Computed values

Calculations on monoclinic Al3Pd17Fe10 (C2, No. 5) with DFT-r2SCAN yield a volume of 14 Å³/atom.